| Formula | Case | Functional | Remark | lg(r_net / s⁻¹) per site, competing pathways excluded, T = 150 °C | lg(r_net / s⁻¹) per site, competing pathways excluded, T = 250 °C | lg(r_net / s⁻¹) per site, competing pathways excluded, T = 350 °C |
|---|---|---|---|---|---|---|
| amorphous Si3N4 with 4.3 NH2 and 4.3 NH per nm² | reaction N-H* + Ru(EtCp)2 → N-Ru(EtCp)* + EtCpH (Ru(EtCp)2 = bis(ethylcyclopentadienyl)ruthenium) at a full inhibitor layer of methanesulfonic acid (bound by MeSO3H + NH2* → CH3SO3* + NH3; 3.4 per nm²), less one molecule per cell,, 1.16 nm² cell, gas at 10 Pa | transition-state theory on r2SCAN+rVV10 | not checked against measurements; a spectator ligand has slipped on or left its metal; an unconfirmed saddle; its edge-sharing tetrahedra may be unusually reactive; one patch of a glass that a learned potential made; the separated products may be too high; the slab has a lower form; with estimated vibrations | -30.7 | -25.1 | -21.3 |